Calculated properties

We ran CCSD(T)//ωB97X-D3(BJ) on the gas-phase dissociative electron attachment e⁻ + Se(SiMe3)F → SeF + SiMe3⁻ (remark: not checked against measurements) and found that its 0 K thermochemical threshold energy is 2.44 eV.
We ran HSE06 ΔSCF on r2SCAN+rVV10 geometries on a C atom (in C2H3O2, which has no bond to the surface; bonded to 2 O and C) of reacted acetic acid (split into C2H3O2 (with no bond to the surface) and H (on N)) on NH$_2$-terminated AlN(0001) with NH$_3$ replacing NH$_2$ on one in four of the top Al atoms (coverage 1.00 per nm²) (remark: not checked against measurements; the slab has an unscreened polarization field; other products may be lower) and found that its C 1s core-electron binding energy shift (ΔCEBE) relative to C bound to 2 O and C in an isolated AcOH molecule is -3.65 eV.
We ran optB86b-vdW on 2L MoSe$_2$ (3R, AbA/BcB) (sites lettered from the bottom, anions in capitals) (remark: not checked against measurements) and found that its electrostatic potential difference (vacuum above minus vacuum below) is -52.2 mV, its rigid-layer shear (C) mode frequency is 17.5 cm^-1, its interlayer breathing mode of rigid layers is 29.1 cm^-1, its splitting between the two highest valence bands at K is 57 meV and its ΔV (electrostatic potential averaged over atomic sites, top layer − bottom layer) is -49.6 mV.
When trimethylaluminium adsorbed on a full inhibitor layer of (dimethylamino)trimethylsilane (bound by SiMe3(NMe2) + H* → SiC3H9* + C2H7N; 2.8 per nm²), less one molecule per cell, on amorphous SiO$_2$ with 4.1 OH/nm² (1.45 nm² cell, gas at 10 Pa) is calculated with transition-state theory on rev-vdW-DF2//r2SCAN+rVV10 (remark: not checked against measurements; one patch of a glass that a learned potential made; the slab has a lower form; with estimated vibrations), the log₁₀ of the equilibrium fractional surface coverage of the undissociated molecule at 250 °C, reactions excluded is -7.7.
When gaseous Ga(OEt)2 (name: diethoxogallium) is calculated with CCSD(T)//ωB97X-D3(BJ) (remark: not checked against measurements), the vertical ionization potential is 8.05 eV, the AIE is 6.97 eV, the vertical electron affinity is 1.66 eV, the electron affinity E(optimized neutral) − E(optimized anion) is 2.31 eV and the vertical photodetachment energy of the anion is 2.80 eV.
We ran LDA on wurtzite-type AlN with magnesium substituted on 8.33% and titanium on 8.33% of the cation sites ((0001) film at -3% biaxial strain, one quasi-random Al40Mg4Ti4N48 cell, uniform polarization reversal through the layered hexagonal structure) (remark: the same calculation in r2SCAN+rVV10 missed its lab check; real films switch at far lower fields) and found that its intrinsic E$_c$ from the steepest slope of the path (forward) is 42.9 MV/cm and its backward intrinsic coercive field (maximum-slope estimate from the switching path) is 41.8 MV/cm.
We ran LAK on r2SCAN geometries on a Zn atom (bonded to 4 O; 3.94 Å from the defect) at interstitial H (charge +1; as a hydroxyl; nearest metals Zn at 2.2 Å, Ga at 2.4 Å, In at 2.7 Å, Ga at 2.8 Å and In at 2.9 Å) in amorphous InGaZnO4 (remark: such values missed their lab check; a learned potential made the glass) and found that its ⁶⁷Zn quadrupolar coupling constant C_Q is -13.5 MHz.
When interstitial Cu in alpha-Al$_2$O$_3$ (R-3c) (charge +3, spin 1, about S6 symmetry, nucleus: Al with 6 O at 1.81 to 2.12 Å, 3.73 Å from the atom with the most spin, mean of 6 alike) is calculated with r2SCAN on HSE06 geometries, the aluminum-27 nuclear quadrupole coupling eQV_zz/h is 3.88 MHz and the Voronoi spin population of the atom is 0.002 electrons.
We ran harmonic transition-state theory on RPBE//rev-vdW-DF2 on the reaction NO* → N* + O* on Si-terminated tetragonal MoSi2(112) (remark: the surface itself rearranges) and found that its 200 °C forward rate constant, log10(k/s⁻¹) is 11.8, its 300 °C forward rate constant, log10(k/s⁻¹) is 12.1, its 400 °C forward rate constant, log10(k/s⁻¹) is 12.3 and its log10 of the reverse rate coefficient in s⁻¹ per surface site at 300 °C, for unit coverages of the reacting species is -10.0.
We ran r2SCAN+rVV10 on one He atom in GeS$_2$ glass (remark: not checked against measurements; a learned potential made the glass) and found that its binding energy at the deepest site in the host (free gas as zero, negative if bound, median across 5 cells) is -0.02 eV and its median of the minimum-energy-site solution energies of 5 cells (ZPVE included, free gas as reference, negative means bound) is -0.01 eV.
We ran HSE06 on r2SCAN geometries on β-Ga2O3 (C2/m) with F on 5.56% of the O sites (3.2×10²¹ cm⁻³) (periodic array of neutral dopants, site beside 3 Ga (1 of them tetrahedral), at the undoped r2SCAN lattice, site symmetry m, no spin-orbit coupling) (remark: this method missed its lab check; another form is close in energy, and other methods may prefer it) and found that its calculated ΔE$_g$ on doping (host-like band edges) is -0.415 eV.
When the reaction O-H* + Hf(MeCp)2Me2 → O-Hf(MeCp)2Me* + CH4 (Hf(MeCp)2Me2 = dimethylbis(methylcyclopentadienyl)hafnium) on amorphous HfO2 with 6.7 OH per nm² (1.19 nm² cell) is calculated with r2SCAN+rVV10 (remark: not checked against measurements; one patch of a glass that a learned potential made), the ΔE$_r$ for forming the adsorbed products from the non-interacting reactants is -2.70 eV, the overall reaction energy, separated reactants to separated products is -2.42 eV, the reaction energy from the separated reactants to the separated products, with the surface annealed is -2.57 eV and the E$_{des}$ of the gaseous product is 0.27 eV.
We ran rev-vdW-DF2 on SiCl2CH3(ads) → SiClCH3(ads) + Cl(ads) on the Ru(0001) surface and found that its transition-state Si–Cl bond length for the bond being broken is 2.40 angstrom, its rigid-slab imaginary frequency at the first-order saddle point, given as a positive number is 72 cm^-1, its net Bader charge of the adsorbate at the transition state is -0.09 e and its E$_{ZPE}$(TS) − E$_{ZPE}$(IS) is -0.01 eV.
When SiH$_3$OC(CH$_3$)(CHC(CH$_3$)(O))/NiSi(111) (Ni/Si termination) is calculated with rev-vdW-DF2 (remark: a lower, chelated state may have been missed), the ZPE change on adsorption is -0.01 eV, the q$_{Bader}$(ads) is -1.47 e, the work function change upon adsorption at one adsorbate per 1.16 nm² is -0.92 eV and the ω$_{max}$ of the adsorbate (harmonic) is 3051 cm^-1.
We ran PBEsol (partly with r2SCAN force constants) + T-matrix and Boltzmann transport on a substitutional Se impurity in diamond cubic Si (Fd-3m) (charge +1, 1 unpaired electron, no free-carrier scattering) (remark: the same calculation in r2SCAN missed its lab check on dopants that give free carriers; leaves out scattering by the defect's spin or reorientation; from a small supercell, whose images affect the defect strongly) and found that its lattice thermal conductivity κ$_L$ (300 K, 1e17 defects/cm³) is 131 W/mK, its lattice component of the thermal conductivity at 300 K with 1 × 10¹⁸ defects per cm³ is 128 W/mK, its phononic thermal conductivity at 300 K with 1 × 10¹⁹ defects per cubic centimetre is 110 W/mK and its phonon thermal conductivity at 300 K and a defect density of 1 × 10²⁰ cm⁻³ is 65.6 W/mK.
When the reaction cyclo[CH2CH2CH2CHCH]* → cyclo[CH2CH2CHCHCH]* + H* on Al/Sc-terminated Al3Sc(111) is calculated with rev-vdW-DF2 (remark: this method missed its lab check), the activation energy (E$_a$) relative to the adsorbed reactant state is 0.63 eV and the transition-state level on the energy profile, with the gas-phase reactant as zero is -0.22 eV.